Computed values

Sr2DyMoO6 [P21/c] by r2SCAN+U → elastic tensor component C$_{44}$ 66.4 GPa, elastic tensor component C$_{55}$ 69.1 GPa, elastic tensor component C$_{66}$ 91.5 GPa, elastic tensor component C$_{15}$ -0.6 GPa, elastic tensor component C$_{25}$ 0.4 GPa, elastic tensor component C$_{35}$ 6.1 GPa
NbNi$_8$ [I4/mmm] by r2SCAN → elastic tensor component C$_{11}$ 365 GPa, elastic tensor component C$_{12}$ 113 GPa, elastic tensor component C$_{13}$ 188 GPa, elastic tensor component C$_{33}$ 299 GPa, elastic tensor component C$_{44}$ 131 GPa, elastic tensor component C$_{66}$ 56.7 GPa
Ti$_2$V$_3$Ru [P6$_3$/mmc] by r2SCAN → elastic tensor component C$_{11}$ 286 GPa, elastic tensor component C$_{12}$ 128 GPa, elastic tensor component C$_{13}$ 137 GPa, elastic tensor component C$_{33}$ 319 GPa, elastic tensor component C$_{44}$ 66.8 GPa
Sc6SnGe2Se3 [C2/m] by r2SCAN → elastic tensor component C$_{44}$ 64.5 GPa, elastic tensor component C$_{55}$ 39.4 GPa, elastic tensor component C$_{66}$ 36.8 GPa, elastic tensor component C$_{15}$ 9.4 GPa, elastic tensor component C$_{25}$ -5.1 GPa, elastic tensor component C$_{35}$ -10.6 GPa
K$_2$VF$_5$ [Immm] by r2SCAN+U → elastic tensor component C$_{44}$ 7.1 GPa, elastic tensor component C$_{55}$ 9.1 GPa, elastic tensor component C$_{66}$ 34.1 GPa
AgMn$_3$Cr$_8$S$_{16}$ [R3m] by r2SCAN → elastic tensor component C$_{11}$ 133 GPa, elastic tensor component C$_{12}$ 70.4 GPa, elastic tensor component C$_{13}$ 67.5 GPa, elastic tensor component C$_{33}$ 134 GPa, elastic tensor component C$_{44}$ 26.9 GPa, elastic tensor component C$_{14}$ -4.5 GPa
MgPtGe [F$\bar{4}$3m] by r2SCAN → elastic tensor component C$_{11}$ 146 GPa, elastic tensor component C$_{12}$ 91.8 GPa, elastic tensor component C$_{44}$ 33.3 GPa
Zn$_3$Ga$_3$Al$_2$ [P$\bar{1}$] by r2SCAN → elastic tensor component C$_{45}$ -4.0 GPa, elastic tensor component C$_{46}$ -5.5 GPa, elastic tensor component C$_{56}$ -0.7 GPa
Cs3Cr2Br9 [P63/mmc] by r2SCAN+U+rVV10 → elastic tensor component C$_{11}$ 30.2 GPa, elastic tensor component C$_{12}$ 10.8 GPa, elastic tensor component C$_{13}$ 6.7 GPa, elastic tensor component C$_{33}$ 30.0 GPa, elastic tensor component C$_{44}$ 7.0 GPa
EuNiGe$_3$ [I4mm] by r2SCAN → elastic tensor component C$_{11}$ 147 GPa, elastic tensor component C$_{12}$ 63.2 GPa, elastic tensor component C$_{13}$ 59.8 GPa, elastic tensor component C$_{33}$ 153 GPa, elastic tensor component C$_{44}$ 49.4 GPa, elastic tensor component C$_{66}$ 51.4 GPa
SeF [P1] by r2SCAN+rVV10 → elastic tensor component C$_{45}$ -1.0 GPa, elastic tensor component C$_{46}$ -2.6 GPa, elastic tensor component C$_{56}$ 2.8 GPa
BaAgF$_6$ [P$\bar{1}$] by r2SCAN → elastic tensor component C$_{44}$ 32.7 GPa, elastic tensor component C$_{55}$ 26.4 GPa, elastic tensor component C$_{66}$ 28.5 GPa, elastic tensor component C$_{14}$ 11.5 GPa, elastic tensor component C$_{15}$ -1.7 GPa, elastic tensor component C$_{16}$ 0.3 GPa
Mg$_2$IrIn [P6$_3$/mmc] by r2SCAN → elastic tensor component C$_{11}$ 167 GPa, elastic tensor component C$_{12}$ 115 GPa, elastic tensor component C$_{13}$ 42.3 GPa, elastic tensor component C$_{33}$ 152 GPa, elastic tensor component C$_{44}$ 20.9 GPa
Ca$_5$Cu$_2$ [C2/c] by r2SCAN → elastic tensor component C$_{46}$ -1.6 GPa
Li$_3$In(BO$_3$)$_2$ [P2$_1$/c] by r2SCAN → elastic tensor component C$_{46}$ -7.1 GPa
BaSrAu4 [P6/mmm] by r2SCAN → elastic tensor component C$_{11}$ 103 GPa, elastic tensor component C$_{12}$ 74.8 GPa, elastic tensor component C$_{13}$ 34.1 GPa, elastic tensor component C$_{33}$ 55.1 GPa, elastic tensor component C$_{44}$ 21.4 GPa
Au2SeS [Cm] by r2SCAN+rVV10 → elastic tensor component C$_{11}$ 36.3 GPa, elastic tensor component C$_{12}$ 17.5 GPa, elastic tensor component C$_{13}$ 27.9 GPa, elastic tensor component C$_{22}$ 116 GPa, elastic tensor component C$_{23}$ 29.9 GPa, elastic tensor component C$_{33}$ 49.1 GPa
Mg$_3$Pd$_4$Au [Pmmm] by r2SCAN → elastic tensor component C$_{44}$ 55.4 GPa, elastic tensor component C$_{55}$ 71.6 GPa, elastic tensor component C$_{66}$ 77.6 GPa
CuCo$_3$(PO$_4$)$_4$ [Pm] by r2SCAN+U → elastic tensor component C$_{46}$ 5.8 GPa
ZnCoF$_4$ [C2/c] by r2SCAN+U → elastic tensor component C$_{44}$ 26.7 GPa, elastic tensor component C$_{55}$ 49.2 GPa, elastic tensor component C$_{66}$ 7.0 GPa, elastic tensor component C$_{15}$ 9.4 GPa, elastic tensor component C$_{25}$ -8.7 GPa, elastic tensor component C$_{35}$ -15.2 GPa
Pd$_4$Al [P2$_1$3] by r2SCAN → elastic tensor component C$_{11}$ 221 GPa, elastic tensor component C$_{12}$ 154 GPa, elastic tensor component C$_{44}$ 54.5 GPa
Ba$_3$AlSb$_2$O$_9$ [P$\bar{3}$m1] by r2SCAN → elastic tensor component C$_{11}$ 291 GPa, elastic tensor component C$_{12}$ 93.6 GPa, elastic tensor component C$_{13}$ 79.2 GPa, elastic tensor component C$_{33}$ 308 GPa, elastic tensor component C$_{44}$ 85.4 GPa, elastic tensor component C$_{14}$ 20.8 GPa
TaIr$_2$ [Cmmm] by r2SCAN → elastic tensor component C$_{11}$ 488 GPa, elastic tensor component C$_{12}$ 237 GPa, elastic tensor component C$_{13}$ 241 GPa, elastic tensor component C$_{22}$ 510 GPa, elastic tensor component C$_{23}$ 208 GPa, elastic tensor component C$_{33}$ 545 GPa
BaPd3Cu2 [P6/mmm] by r2SCAN → elastic tensor component C$_{11}$ 155 GPa, elastic tensor component C$_{12}$ 71.3 GPa, elastic tensor component C$_{13}$ 77.9 GPa, elastic tensor component C$_{33}$ 190 GPa, elastic tensor component C$_{44}$ 47.5 GPa
V$_6$MoAl [Amm2] by r2SCAN → elastic tensor component C$_{44}$ 51.7 GPa, elastic tensor component C$_{55}$ 78.4 GPa, elastic tensor component C$_{66}$ 22.8 GPa
C$_{12}$H$_8$MnN$_2$Se$_3$Sn [P$\bar{1}$] by r2SCAN+rVV10 → elastic tensor component C$_{24}$ 0.8 GPa, elastic tensor component C$_{25}$ -0.2 GPa, elastic tensor component C$_{26}$ -2.8 GPa, elastic tensor component C$_{34}$ -0.3 GPa, elastic tensor component C$_{35}$ 2.4 GPa, elastic tensor component C$_{36}$ -3.0 GPa
Ni$_2$AuIn [P4/mmm] by r2SCAN → elastic tensor component C$_{11}$ 244 GPa, elastic tensor component C$_{12}$ 114 GPa, elastic tensor component C$_{13}$ 140 GPa, elastic tensor component C$_{33}$ 202 GPa, elastic tensor component C$_{44}$ 94.4 GPa, elastic tensor component C$_{66}$ 63.6 GPa
Zr3Ru4Ga [R-3m] by r2SCAN → elastic tensor component C$_{11}$ 312 GPa, elastic tensor component C$_{12}$ 135 GPa, elastic tensor component C$_{13}$ 150 GPa, elastic tensor component C$_{33}$ 306 GPa, elastic tensor component C$_{44}$ 92.1 GPa, elastic tensor component C$_{14}$ 13.2 GPa
Sr2Cu(AsO4)2 [C2/m] by r2SCAN → elastic tensor component C$_{46}$ 1.6 GPa
Ti$_2$SbS$_6$ [C2/m] by r2SCAN+rVV10 → elastic tensor component C$_{11}$ 47.0 GPa, elastic tensor component C$_{12}$ 21.8 GPa, elastic tensor component C$_{13}$ 40.5 GPa, elastic tensor component C$_{22}$ 142 GPa, elastic tensor component C$_{23}$ 21.7 GPa, elastic tensor component C$_{33}$ 65.3 GPa
Ca2ZnGe2O7 [P-421m] by r2SCAN → elastic tensor component C$_{11}$ 118 GPa, elastic tensor component C$_{12}$ 98.1 GPa, elastic tensor component C$_{13}$ 50.6 GPa, elastic tensor component C$_{33}$ 160 GPa, elastic tensor component C$_{44}$ 6.1 GPa, elastic tensor component C$_{66}$ 51.9 GPa
Ti$_4$TaMo [C2/m] by r2SCAN → elastic tensor component C$_{44}$ 42.8 GPa, elastic tensor component C$_{55}$ 55.7 GPa, elastic tensor component C$_{66}$ 57.5 GPa, elastic tensor component C$_{15}$ -3.6 GPa, elastic tensor component C$_{25}$ -4.4 GPa, elastic tensor component C$_{35}$ -8.3 GPa